{"formula": "Lu2Ge2O7", "sg": "P-1, no. 2", "case": "Sb-for-Ge substitution (Sb_Ge), Wyckoff position 2i (0.23, 0.94, 0.35), at the chemical potential limit that most favours the defect", "xc": "r²SCAN with HSE06 band edges", "formation energy in the +1 charge state with the Fermi level at the valence band maximum [eV]": -2.05, "formation energy in the 0 charge state with the Fermi level at the valence band maximum [eV]": 2.19, "formation energy in the -1 charge state with the Fermi level at the valence band maximum [eV]": 5.57}
{"formula": "SrZr4(AsO4)6", "sg": "R-3, no. 148", "case": "Nb-for-Zr substitution (Nb_Zr), 6c position, (x, y, z) = (0, 0, 0.36), growth chemical potentials minimizing the defect's E_form", "xc": "r²SCAN with HSE06 band edges", "formation energy in the +1 charge state with the Fermi level at the valence band maximum [eV]": -2.91, "formation energy in the 0 charge state with the Fermi level at the valence band maximum [eV]": 1.59, "formation energy in the -1 charge state with the Fermi level at the valence band maximum [eV]": 5.09, "formation energy in the -2 charge state with the Fermi level at the valence band maximum [eV]": 10.51, "formation energy in the -3 charge state with the Fermi level at the valence band maximum [eV]": 14.70}